Simulation summary

According to PET-OMAD-S (machine-learned potential), Al2B6N5P3 (P3m1) (-4.5% biaxial strain in the (0001) plane) has an energy relative to the unstrained cell of 55.76 meV/atom and a mean in-plane stress, positive in tension of -22.68 GPa.
At the MS0 level, C (Fd-3m) (+1.2% biaxial strain in the (110) plane) shows an energy relative to the unstrained cell of 6.135 meV/atom and a mean in-plane stress, positive in tension of 15.01 GPa.
At the DFT (PBEsol) level, ordered Ba₀.₂₅Ca₀.₇₅Ge₂ (R32) (-1.5% [0001] uniaxial strain) shows an energy relative to the unstrained cell of 1.361 meV/atom and a uniaxial stress, positive in tension of -1.209 GPa.
At the r2SCAN meta-GGA level, MgHgZnSe₃ (P3m1) (biaxially strained by -2% in the (112̄0) plane) shows an energy relative to the unstrained cell of 5.521 meV/atom and a mean in-plane stress, positive in tension of -1.683 GPa.
According to SCAN+rVV10, rock salt CdS (biaxially strained by +1% in the (001) plane) has an energy relative to the unstrained cell of 1.390 meV/atom and a mean in-plane stress, positive in tension of 1.611 GPa.
At the PET-MAD-S 1.6 (machine-learned potential) level, GaNbO4 (C2/m) (-1.5% biaxial strain in the (001) plane) shows an energy relative to the unstrained cell of 6.166 meV/atom and a mean in-plane stress, positive in tension of -5.399 GPa.
According to PET-OMat-S (machine-learned potential), Nb₃W₂Mo (P2/m) (+0.75% [001] uniaxial strain) has an energy relative to the unstrained cell of 0.535 meV/atom and a uniaxial stress, positive in tension of 1.280 GPa.
At the r2SCAN meta-GGA level, Mg₃V₂O₈ (Cmce) (biaxially strained by +0.5% in the (100) plane) shows an energy relative to the unstrained cell of 0.429 meV/atom and a mean in-plane stress, positive in tension of 1.270 GPa.
According to PET-OMAD-S (machine-learned potential), ordered Sc₀.₅Al₀.₅N (R3̄m) (-0.8% [112̄0] uniaxial strain) has an energy relative to the unstrained cell of 0.765 meV/atom and a uniaxial stress, positive in tension of -3.162 GPa.
According to WC, AlN (Fm-3m) (+2.4% biaxial strain in the (001) plane, other dimensions held) has an energy relative to the unstrained cell of 16.55 meV/atom and a mean in-plane stress, positive in tension of 12.80 GPa.
At the PET-MAD-S 1.6 (machine-learned potential) level, NbIr₃ (Pm3̄m) (+2% [110] uniaxial strain) shows an energy relative to the unstrained cell of 8.720 meV/atom and a uniaxial stress, positive in tension of 8.981 GPa.
At the DFT-LDA level, Na2LiTlI4 (Cmmm) (-1% biaxial strain in the (010) plane) shows an energy relative to the unstrained cell of 1.023 meV/atom and a mean in-plane stress, positive in tension of -0.549 GPa.
At the r²SCAN+D3(BJ) level, Ag₂ScInS₄ (I4̄) (under +3.6% shear between [001] and [100]) shows an energy relative to the unstrained cell of 1.401 meV/atom and a shear stress of 0.526 GPa.
According to rVV10, Ti3InN (Pm-3m) (-2% biaxial strain in the (001) plane) (remark: doubtful) has an energy relative to the unstrained cell of 0.508 meV/atom.
At the DFT (PBEsol) level, GeO₂ (Pna2₁) (-1% [100] uniaxial strain) shows an energy relative to the unstrained cell of 0.181 meV/atom and a uniaxial stress, positive in tension of -0.372 GPa.
At the r2SCAN meta-GGA level, MgZn₂N₂ (P3̄m1) (biaxially strained by -1% in the (0001) plane) shows an energy relative to the unstrained cell of 2.208 meV/atom and a mean in-plane stress, positive in tension of -3.130 GPa.
At the r2SCAN meta-GGA level, Na₂Li₂CaP₂ (R3̄m) (-2.4% [11̄00] uniaxial strain) shows an energy relative to the unstrained cell of 3.190 meV/atom and a uniaxial stress, positive in tension of -2.233 GPa.
According to DFT (PBEsol), Al₂CO (R3̄m) ((112̄0) plane strained biaxially by +3%, remaining dimensions unchanged) has an energy relative to the unstrained cell of 24.48 meV/atom and a mean in-plane stress, positive in tension of 12.14 GPa.
At the MACE-MPA-0 (machine-learned potential) level, Nb₂Pd₃ (Immm) (-3% [010] uniaxial strain) shows an energy relative to the unstrained cell of 6.437 meV/atom and a uniaxial stress, positive in tension of -4.067 GPa.
At the Stillinger-Weber (force field) level, Zn2STe (P3m1) (+3% uniaxial strain along [0001]) shows an energy relative to the unstrained cell of 6.455 meV/atom and a uniaxial stress, positive in tension of 2.841 GPa.
According to PET-OMat-S (machine-learned potential), ordered Ga₁.₅Al₀.₅NP (P3m1) (-0.75% [112̄0] uniaxial strain) has an energy relative to the unstrained cell of 0.459 meV/atom and a uniaxial stress, positive in tension of -1.161 GPa.
According to GFN1-xTB (tight binding), AlIn3NP3 (Cm) (+3.6% shear strain between [100] and [010]) has an energy relative to the unstrained cell of 2.050 meV/atom and a shear stress of 0.814 GPa.
At the DFT (PBEsol) level, zinc blende InN (uniaxially strained by +2.4% along [111], zero transverse strain) shows an energy relative to the unstrained cell of 6.522 meV/atom and a uniaxial stress, positive in tension of 5.634 GPa.
At the MACE-MPA-0 (machine-learned potential) level, LaPbO₂Br (I4mm) (biaxially strained by -1% in the (001) plane) shows an energy relative to the unstrained cell of 1.842 meV/atom and a mean in-plane stress, positive in tension of -1.332 GPa.